Computed values

C24H38Br2NiO2P2 in P-1 was studied in r2SCAN+rVV10, where its K/G equals 2.12, its v_l equals 3.41 km s⁻¹, its shear wave velocity equals 1.83 km s⁻¹, its average acoustic velocity equals 2.05 km s⁻¹, its Debye temperature (Θ_D) equals 292 K and its theoretical minimum κ_L equals 0.90 W/(m·K).

Sc5Co4In in P4/mmm was studied in DFT-r2SCAN (remark: metallic, and in good metals electrons carry most of the heat), where its K/G equals 1.52, its v_l equals 5.51 km s⁻¹, its shear wave velocity equals 3.26 km s⁻¹, its average acoustic velocity equals 3.61 km s⁻¹, its Debye temperature (Θ_D) equals 418 K and its theoretical minimum κ_L equals 1.0 W/(m·K).

AcN2 in C2/c was studied in DFT-r2SCAN (remark: metallic, and in good metals electrons carry most of the heat), where its K/G equals 2.38, its v_l equals 4.27 km s⁻¹, its shear wave velocity equals 2.21 km s⁻¹, its average acoustic velocity equals 2.48 km s⁻¹, its Debye temperature (Θ_D) equals 292 K and its theoretical minimum κ_L equals 0.76 W/(m·K).

MgGa2Te4 in R-3m was studied in r2SCAN+rVV10, where its K/G equals 1.79, its v_l equals 3.16 km s⁻¹, its shear wave velocity equals 1.79 km s⁻¹, its average acoustic velocity equals 1.99 km s⁻¹, its Debye temperature (Θ_D) equals 189 K and its theoretical minimum κ_L equals 0.38 W/(m·K).

YMg3Al8 in P3m1 was studied in DFT-r2SCAN (remark: metallic, and in good metals electrons carry most of the heat), where its K/G equals 2.17, its v_l equals 6.51 km s⁻¹, its shear wave velocity equals 3.48 km s⁻¹, its average acoustic velocity equals 3.89 km s⁻¹, its Debye temperature (Θ_D) equals 435 K and its theoretical minimum κ_L equals 1.1 W/(m·K).

Mn3Pd4Cu in Fmmm was studied in DFT-r2SCAN (remark: metallic, and in good metals electrons carry most of the heat), where its K/G equals 2.27, its v_l equals 5.00 km s⁻¹, its shear wave velocity equals 2.64 km s⁻¹, its average acoustic velocity equals 2.95 km s⁻¹, its Debye temperature (Θ_D) equals 361 K and its theoretical minimum κ_L equals 0.97 W/(m·K).

K2MnNb6Cl18 in R-3 was studied in r2SCAN+U, where its K/G equals 1.66, its v_l equals 3.85 km s⁻¹, its shear wave velocity equals 2.23 km s⁻¹, its average acoustic velocity equals 2.47 km s⁻¹, its Debye temperature (Θ_D) equals 258 K and its theoretical minimum κ_L equals 0.57 W/(m·K).

La14ScAl in P4/mmm was studied in DFT-r2SCAN (remark: metallic, and in good metals electrons carry most of the heat), where its K/G equals 1.57, its v_l equals 2.88 km s⁻¹, its shear wave velocity equals 1.69 km s⁻¹, its average acoustic velocity equals 1.87 km s⁻¹, its Debye temperature (Θ_D) equals 171 K and its theoretical minimum κ_L equals 0.33 W/(m·K).

SrRuSn2 in P2_1/m was studied in DFT-r2SCAN (remark: metallic, and in good metals electrons carry most of the heat), where its K/G equals 2.69, its v_l equals 3.96 km s⁻¹, its shear wave velocity equals 1.98 km s⁻¹, its average acoustic velocity equals 2.22 km s⁻¹, its Debye temperature (Θ_D) equals 223 K and its theoretical minimum κ_L equals 0.50 W/(m·K).

Within r2SCAN+rVV10, PdSnS3 in C2/m is found to have a K/G of 2.14, a v_l of 3.21 km s⁻¹, a shear wave velocity of 1.72 km s⁻¹, an average acoustic velocity of 1.93 km s⁻¹, a Debye temperature (Θ_D) of 201 K and a theoretical minimum κ_L of 0.45 W/(m·K).

Ca2CuZn2P3 in P6_3/mmc was studied in DFT-r2SCAN, where its K/G equals 1.46, its v_l equals 6.02 km s⁻¹, its shear wave velocity equals 3.60 km s⁻¹, its average acoustic velocity equals 3.98 km s⁻¹, its Debye temperature (Θ_D) equals 447 K and its theoretical minimum κ_L equals 1.0 W/(m·K).

Within DFT-r2SCAN, TiNb5C6 in C2/m (remark: metallic, and in good metals electrons carry most of the heat) is found to have a K/G of 1.43, a v_l of 8.97 km s⁻¹, a shear wave velocity of 5.40 km s⁻¹, an average acoustic velocity of 5.97 km s⁻¹, a Debye temperature (Θ_D) of 797 K and a theoretical minimum κ_L of 2.2 W/(m·K).